Calculated properties

CCHCHCC* → CHCHC* + C2* on Mo(321)
functional: optB88-vdW//rev-vdW-DF2
remark: the same calculation in rev-vdW-DF2 missed its lab check
activation energy (E$_a$) relative to the adsorbed reactant state: 1.02 eV

polar Pca2₁ phase of Hf$_{0.5}$Zr$_{0.5}$O$_2$ with 6.25 cat.% Y and compensating vacancies on 1.56% of O sites, (001)-oriented film at +2% epitaxial strain, biaxial, one Hf$_{15}$Zr$_{15}$Y$_2$O$_{63}$ special quasirandom structure, uniform switching in which polar layers become spacers and vice versa
functional: r²SCAN+rVV10
remark: not checked against measurements
E$_{reversed}$ − E$_{initial}$ (dopants fixed in place): 9.2 meV per formula unit
half of the polarisation reversal 2P_s along the c-axis: 41.4 μC/cm2

clean (0001) surface of ruthenium, reaction [C2H3O2]* + AlMe3 → Me* + [C2H3O2]AlMe2* (AlMe3 = trimethylaluminium) at a full inhibitor layer of acetic acid (bound by AcOH → C2H3O2* + ½ H2; 7.6 per nm²), less one molecule per cell,, 1.57 nm² periodic slab model
functional: optB88-vdW//r²SCAN+rVV10
remark: not checked against measurements; a higher saddle may lie on the way; an unconfirmed saddle
E$_{TS}$ relative to the separated reactants: 0.10 eV
activation energy E$_a$ referenced to the adsorbed state: 0.85 eV

Pd$_{13}$Tl$_9$ (#164), r2SCAN lattice parameters and atomic positions
functional: HSE06 + Boltzmann transport with a constant mean free path
remark: not checked against measurements
three-axis-averaged transverse orbital Δρ/ρ(0) at Bℓ = 100 T nm (ℓ the mean free path): 7.3 %
three-axis-averaged transverse orbital Δρ/ρ(0) at Bℓ = 1000 T nm (ℓ the mean free path): 110 %
longitudinal orbital MR (three-axis average, field × mean free path = 100 T nm): 4.0 %
longitudinal orbital MR (three-axis average, field × mean free path = 1000 T nm): 40 %

Si(100)-(2×1), with one H on each dimer atom, etch step (*Si)2(*SiH)SiH + HCl(g) → (*Si)(*SiH)SiHCl + *SiH (HCl breaking the Si-Si back bond; biaxially strained by +2%), 1.23 nm² cell
functional: rev-vdW-DF2//r²SCAN+rVV10
remark: r2SCAN+rVV10 missed its lab check on barriers
forward barrier from the adsorbed state: 1.15 eV
TS energy relative to isolated reactants: 0.94 eV
energy barrier for the reverse reaction: 1.23 eV
overall energy barrier (largest rise from any state to a later one): 1.15 eV

Ge(100)-(2×1), with one OH and one H on each dimer, and every OH on the same side of the row, reaction O-H* + BCl3 → O-BCl2* + HCl (first ligand exchange), 1.28 nm² cell
functional: RPBE//r²SCAN+rVV10
remark: r2SCAN+rVV10 missed its lab check on barriers
E$_a$ (relative to the adsorbed state): 0.96 eV
E$_{TS}$ relative to separated reactants: 0.71 eV
ΔE‡_rev (adsorbed products): 0.63 eV

NH$_3$ adsorbed on single-layer MoSe$_2$ without a substrate, molecularly adsorbed at 0.66 per nm²
functional: r²SCAN+rVV10
surface distortion energy: 0.00 eV
molecular deformation energy on adsorption: 0.00 eV
interaction energy of adsorbate and substrate frozen in their adsorbed geometries: -0.17 eV
ΔE$_c$,nl on adsorption (nonlocal dispersion term): -0.10 eV
adsorption ΔZPE: 0.02 eV
highest normal-mode wavenumber of the adsorbate in the harmonic approximation: 3587 1/cm

polar orthorhombic (Pca21) Hf0.5Zr0.5O2 with Ca on 6.25% of the cation sites and W on 6.25% of the cation sites, stress-free, one quasi-random Hf14Zr14Ca2W2O64 cell
functional: LDA
direction-averaged clamped-strain static permittivity: 23.9
static relative permittivity ε$_r$ along the long axis a at constant strain: 21.1
κ along b (static, fixed strain): 26.4
clamped static relative permittivity along the polar axis c: 24.3

indium zinc oxide (amorphous, 1 In per 2 Zn), Zn atom (neighbours O at 1.96, 1.99, 2.03, 2.11 and 2.20 Å; H at 2.16 Å; nearest metal In at 2.94 Å; 2.16 Å from the defect) at interstitial H (charge 0; as H on metal; nearest metals Zn at 2.2 Å, In at 2.5 Å, In at 2.6 Å, In at 2.9 Å and Zn at 3.0 Å)
functional: LAK on r²SCAN geometries
remark: a learned potential made the glass; the structure isn't a minimum in HSE06; the isotropic part lacks core polarization; this form is never the stable one in HSE06
isotropic ⁶⁷Zn hyperfine coupling constant: -23.9 MHz
⁶⁷Zn hyperfine tensor eigenvalue closest to zero: -19.4 MHz
principal ⁶⁷Zn HFCC (middle in magnitude): -24.8 MHz
⁶⁷Zn hyperfine coupling A$_{zz}$ (largest-magnitude principal value): -27.6 MHz

amorphous InGaZnO_x (In/Ga/Zn molar ratio 5/1/6), O atom (of a hydroxyl; neighbours Zn at 2.03 Å (which has 4 O), Ga at 2.08 Å (5 O), In at 2.51 Å (5 O); H at 0.978 Å; 0.98 Å from the defect) at interstitial H (charge -1; as a hydroxyl; nearest metals Zn at 2.4 Å, Ga at 2.5 Å, Zn at 2.6 Å, In at 2.8 Å and In at 3.0 Å)
functional: LAK ΔSCF on r²SCAN geometries
remark: a learned potential made the glass; it may ionize in a larger cell; metals trap two of the electrons, and in HSE06 such forms are almost never as stable as charge +1; without the cell's charged background, about 0.2 eV higher per unit of positive charge
oxygen 1s core-level binding energy minus its mean value in the film without defects: 1.36 eV

H$_2$O$_2$-induced oxidation in water of the Ge–Si linkage in a Ge(SiH$_3$)$_2$F–SiH$_3$ cluster representing SiGe, stepwise oxidation mechanism, 3 additional explicit waters, etchant concentration 1 mol/L
functional: PBE0-D3(BJ)/SMD//B3LYP-D4
remark: this method missed its lab check
ΔG$_{RC}$ relative to isolated reactants (T = 25 °C): 27.2 kJ/mol
ΔG(separated reactants → TS1) for Si-O formation with 2 H transfers at 25 °C: 80.8 kJ/mol
Gibbs energy of the uncleaved intermediate referenced to infinitely separated reactants at 25 °C: 78.6 kJ/mol
Gibbs energy of the second transition state relative to the separated reactants (Ge-O forms, Ge-Si breaks, O-O breaks and 2 H transfers, 25 °C): 96.0 kJ/mol
relative Gibbs energy of the post-reaction complex (25 °C, separated reactants as zero): -396.9 kJ/mol

an isolated pair of neutral C and Cr atoms, lowest electronic state found, the interaction energy over the bare nuclei's repulsion
functional: scalar-relativistic r²SCAN
remark: not checked against measurements
screening function at an interatomic distance of 0.8 Å: 0.0211
screening function at an interatomic distance of 0.9 Å: 0.0127
screening function at an interatomic distance of 1 Å: 0.00729
screening function at an interatomic distance of 1.1 Å: 0.00370
screening function at an interatomic distance of 1.2 Å: 0.00127
screening function at an interatomic distance of 1.3 Å: -0.000345

interstitially incorporated O$_2$ molecule in amorphous indium-gallium oxide (In:Ga molar ratio of 1:1), next to a void, where at charge 0 it settles as triplet-state O$_2$, both O atoms lacking metal bonds, Fermi level at the bottom of the conduction band, O$_2$ gas as the reference state
functional: r2SCAN
remark: a learned potential made the glass; not checked against measurements, and a related check on crystals missed; without dispersion; one site in one model
defect formation energy E^f[X^q] for q = 0: 0.79 eV
defect formation energy E^f[X^q] for q = -1: 0.48 eV
defect formation energy E^f[X^q] for q = -2: 0.20 eV

amorphous In-Ga-Zn oxide (In:Ga:Zn = 1:4:1), O atom (bonded to 2 Ga and 1 Zn; 3.91 Å from the defect) at an O vacancy (charge 0; the missing O was bonded to 1 In and 2 Ga; nearest metals Ga at 1.3 Å, Ga at 1.6 Å, In at 2.2 Å, In at 3.4 Å and Ga at 3.4 Å)
functional: r2SCAN
remark: not checked against measurements; a learned potential made the glass; with the core hole its sign may differ
initial-state contribution to the O 1s binding energy shift from the average over O atoms in the defect-free film: 0.18 eV
initial-state contribution to the O 1s binding energy shift, referenced to the same atom with no defect present: 0.01 eV

4H-SiC, Ta in an interstitial position (Ta$_{\mathrm{i}}$), 4H polytype, charge -1, atom: Ta with 6 C at 2.21 to 2.38 Å and 6 Si at 2.27 to 2.41 Å, part of the defect
functional: r²SCAN ΔSCF
remark: such values missed their lab check, which had only other elements; the frozen core may make Ta's shifts 10 to 20% too large
Ta 4f core-level shift with respect to Ta_Si in the +1 charge state: -4.71 eV
initial-state component of the Ta 4f XPS chemical shift, referenced to tantalum substituting for silicon in the +1 charge state: -4.41 eV
final-state screening term in ΔE$_B$(Ta 4f) relative to Ta_Si(q = +1): -0.30 eV

an isolated pair of neutral O and Pb atoms, lowest electronic state found, spin-unrestricted
functional: scalar-relativistic r²SCAN
number of spin-up minus spin-down electrons with the atoms 1.1 Å apart: 2
number of spin-up minus spin-down electrons with the atoms 1.2 Å apart: 0.00
number of spin-up minus spin-down electrons with the atoms 1.3 Å apart: 0.00
number of spin-up minus spin-down electrons with the atoms 1.4 Å apart: 0.00
number of spin-up minus spin-down electrons with the atoms 1.5 Å apart: 0.00
number of spin-up minus spin-down electrons with the atoms 1.6 Å apart: 0.00

gaseous TiCl(OEt), name: chloro(ethoxo)titanium
functional: B2GP-PLYP-D3(BJ)//ωB97X-D3(BJ)
remark: not checked against measurements; spin-contaminated
EA (vertical): 0.72 eV
EA_ad: 0.75 eV
first VDE of the corresponding monoanion: 0.79 eV

pristine tungsten (110) substrate, C atom (in C2H6Al; bonded to 3 H and Al, and to W of the surface) of the adsorbed product of the step AlMe3 → AlMe2* + Me*, coverage = 0.88/nm2
functional: RPBE ΔSCF on r²SCAN+rVV10 geometries
remark: not checked against measurements; the product may have lower forms
shift in C 1s binding energy from that of C bonded to 3 H and Al in gaseous trimethylaluminum (TMA), after adding the surface's pre-adsorption work function: -1.25 eV

InGaZnO$_4$ (amorphous, low density, 5.24 g/cm³), O atom (bonded to 2 In and 1 Ga at 1.79 to 2.11 Å), defect-free, melt-quenched sample 4
functional: r2SCAN
remark: such values missed their lab check; a learned potential made the glass
C_Q(¹⁷O): 5.75 MHz
electric-field-gradient (EFG) asymmetry η: 0.57

the gas-phase protolysis MoOCl3 + HI → MoOCl2I + HCl
functional: ωB97M-V//ωB97X-D3(BJ)
Eckart tunneling correction factor for the highest transition state at 100 °C: 1.2
Eckart tunneling correction factor for the highest transition state at 200 °C: 1.1
Eckart tunneling correction factor for the highest transition state at 300 °C: 1.1
Eckart tunneling correction factor for the highest transition state at 400 °C: 1.1

gaseous W(C2Me2)(CO)4, name: (2-butyne)tetracarbonyltungsten
functional: binary-encounter-Bethe (BEB) theory on Hartree-Fock orbitals with an ωB97M-V threshold
remark: not checked against measurements; Hartree-Fock's electronic state may differ from DFT's
rate coefficient for ionization by electron impact (Maxwell–Boltzmann distribution, k_BT_e = 2 eV): 1.1e-15 m³/s
rate coefficient for ionization by electron impact (Maxwell–Boltzmann distribution, k_BT_e = 3 eV): 6.3e-15 m³/s
rate coefficient for ionization by electron impact (Maxwell–Boltzmann distribution, k_BT_e = 5 eV): 3.3e-14 m³/s
rate coefficient for ionization by electron impact (Maxwell–Boltzmann distribution, k_BT_e = 10 eV): 1.6e-13 m³/s

(101) face of alpha-cristobalite SiO$_2$ with 2.4 O-bound trimethylsilyl groups and 2.4 OH groups per square nanometre, surface O atom (bonded to H and Si, and to In of the adsorbate; 3.4 Å below the adsorbate-free surface's top heavy atom) beside intact adsorbed InMe3, coverage = 0.61/nm2
functional: r²SCAN+rVV10
remark: one of several forms of this termination
bond length d(O-H): 0.97 angstrom
bond length d(O-Si): 1.65 angstrom
O–In(ads) bond length: 2.42 angstrom

NH$_2$(ads) on TiN(100), mixed N–Ti termination, periodic surface cell of 1.07 square nanometres
functional: rev-vdW-DF2
work function of the adsorbate-covered surface at 7.5 per nm²: 3.54 eV
mean Bader charge per adsorbate at 7.5 per nm²: -0.48 e
work function of the adsorbate-covered surface at 9.3 per nm²: 3.40 eV
mean Bader charge per adsorbate at 9.3 per nm²: -0.49 e
work function of the adsorbate-covered surface at 11.2 per nm²: 3.04 eV
mean Bader charge per adsorbate at 11.2 per nm²: -0.51 e

isolated neutral Sn–Ba diatomic system, state: lowest found, ratio: interaction energy / unscreened nuclear repulsion energy
functional: scalar-relativistic r²SCAN
remark: not checked against measurements
screening function at an interatomic distance of 2.4 Å: 1.68e-05
screening function at an interatomic distance of 2.6 Å: -5.85e-05
screening function at an interatomic distance of 2.8 Å: -0.000102